Computed values

## SrHF (space group P4/nmm)
r²SCAN results
nearest neighbours (Sr–F): 2.51 Å
nearest neighbours (Sr–H): 2.54 Å

## NaCe3GeS7 (space group P63)
r²SCAN results
nearest neighbours (Ge–S): 2.19 Å
nearest neighbours (Na–S): 2.75 Å
nearest neighbours (Ce–S): 2.91 Å

## KLiTlI3 (space group P21/m)
r2SCAN+rVV10 results
nearest neighbours (Li–I): 2.69 Å
nearest neighbours (Tl–I): 3.34 Å
nearest neighbours (K–I): 3.47 Å

## ScMgZr (space group P4/nmm)
r²SCAN results
nearest neighbours (Mg–Mg): 3.12 Å
nearest neighbours (Sc–Zr): 3.17 Å